DFT results

amorphous In-Ga-Zn-O (In:Ga:Zn = 2:3:1), Ga atom (bonded to 5 O; 3.53 Å from the defect) at an O vacancy with one H 2.9 Å away (charge -1; as H on metal; the missing O was bonded to 1 In and 2 Ga; the metals nearest to the vacant site are Ga at 1.4 Å, Ga at 1.6 Å, In at 2.2 Å, Ga at 2.8 Å and Ga at 3.5 Å) by HSE06 on r2SCAN geometries (remark: such values missed their lab check; a learned potential made the glass; metals trap two of the electrons, and in HSE06 such forms are almost never as stable as charge +1) -> ⁷¹Ga quadrupole coupling C_Q (eQV_zz/h) -27.9 MHz
a-In-Ga-O (cation ratio In:Ga = 1:5), Ga atom (bonded to 4 O at 1.80 to 1.88 Å) (the lower in coupling of 2 such), defect-free, melt-quenched sample 7 by r2SCAN with semicore states (remark: such values missed their lab check; a learned potential made the glass) -> ⁷¹Ga quadrupole coupling C_Q (eQV_zz/h) -21.9 MHz
amorphous In-Ga-Zn-O (In:Ga:Zn = 1:4:1), Ga atom (bonded to 4 O; 3.73 Å from the defect) at interstitial H (charge +1; as a hydroxyl; nearest metals Ga at 2.3 Å, Ga at 2.4 Å, Zn at 2.5 Å, Zn at 2.6 Å and Ga at 3.1 Å) by r²SCAN (remark: such values missed their lab check; a learned potential made the glass) -> ⁷¹Ga quadrupole coupling C_Q (eQV_zz/h) -11.8 MHz, asymmetry η<sub>Q</sub> of the quadrupole coupling tensor 0.52
a-Ga-Zn-O (cation ratio Ga:Zn = 2:1), Ga atom (bonded to 4 O at 1.79 to 1.91 Å) (the lower in coupling of 2 such), defect-free, melt-quenched sample 7 by r2SCAN with semicore states (remark: such values missed their lab check; a learned potential made the glass) -> ⁷¹Ga quadrupole coupling C_Q (eQV_zz/h) -20.5 MHz